DFT results

compound, symmetry, system, functional, remark, result
Os, "P6_3/mmc, No. 194", Be substituting for Os at the I2 intrinsic stacking fault on (0001), r2SCAN meta-GGA, -, Bader charge of Be (on the site nearest the fault plane) 1.52 e; distance from Be to its nearest atom (on the site nearest the fault plane) 2.688 Å; Bader charge of Be (far from the fault) 1.57 e; distance from Be to its nearest atom (far from the fault) 2.663 Å; relaxation volume (far from the fault) -2.8 Å³
free-standing (111) slab of cubic (Fm-3m) HfO2 with 5 cation layers, -, "double-sided H2O adsorption, 4 per side per 44 Å² cell", r2SCAN+rVV10, "not checked against measurements; the film left that phase as it relaxed, and what it became depends on the search", "effective coordination number in cation layer 1 (counted from the surface, mean of both faces) 6.1; effective coordination number in cation layer 2 (counted from the surface, mean of both faces) 6.4; effective coordination number in cation layer 3 (counted from the surface, mean of both faces) 6.5"
single Ti adatom on a clean WC(0001) slab terminated by W, -, -, transition-state theory on RPBE with r2SCAN+rVV10's prefactor, "the same calculation in r2SCAN+rVV10 missed its lab check on barriers; only a scale, as the barrier is under 3 kT", rate per path of hopping in the easiest direction (250 °C) 1.2e+11 s⁻¹; rate per path of hopping in the easiest direction (400 °C) 2.3e+11 s⁻¹
"hydroxylated anatase TiO2(001), with 4.7 terminal OH per nm²", -, "surface Ti atom (bonded to 5 O, and to C of the adsorbate; 1.5 Å below the adsorbate-free surface's top heavy atom) beside intact adsorbed 1,3-dimethylimidazol-2-ylidene, coverage 0.78 per nm²", HSE06 ΔSCF on r2SCAN+rVV10 geometries, "the real surface's full reconstruction is left out; its calibration, in a metal, may not carry over; at best metastable, as a reacted form is lower; less sure for a transition metal in a compound", "core-level Ti 2p3/2 binding energy (from the vacuum level of the adsorbate-free surface, calibrated to one measured line) 463.59 eV"
Si vacancy near the interface of HfO2/SiO2 on Si (110), -, "2.7 Å into the Si from interface 4, the lower (110) face of Si against SiO2, at a site bonded to 4 Si, Fermi level at the VBM of Si, against Si", r2SCAN meta-GGA, one site in one model; a nearby site is lower; a lower state of another sort isn't counted; not checked against measurements, formation energy (charge 0) 3.08 eV
Zr-site Ga in amorphous ZrB2, -, averaged over the different sites, PBEsol on r2SCAN geometries, not checked against measurements; a learned potential made the glass; some hops differ from the host atom's; only 2 sites gave a value; sites were chosen for an easy hop of the host's atom, activation energy of the vacancy hop relative to Zr's own (barrier difference less binding) -0.79 eV
Ru, "P6_3/mmc, No. 194", "interstitial H paired with Si substituting for Ru, supercell of 96 sites, pair distance 4.46 Å, 1 shared host neighbour, H with 6 neighbouring Ru", PBEsol on rescaled r2SCAN geometries, not checked against measurements, binding energy (positive if they attract) 0.003 eV
"silanol-terminated SiO2 (α-cristobalite, (101) face) with 4.9 single ≡Si–OH sites per nm²", -, "surface O atom (bonded to H and Si, and to Mn of the adsorbate; level with the adsorbate-free surface's top heavy atom) beside the adsorbed product of the step O-H* + Mn(EtCp)2 → O-Mn(EtCp)* + EtCpH, surface concentration Γ = 0.61 nm⁻²", PBEsol ΔSCF on r2SCAN+rVV10 geometries, "its lab check passed, but had no case like this; the product may have lower forms", "core-level O 1s binding energy (from the vacuum level of the adsorbate-free surface, calibrated to one measured line) 538.97 eV; core-level O 1s binding-energy shift (relative to the substrate's own line) 1.02 eV"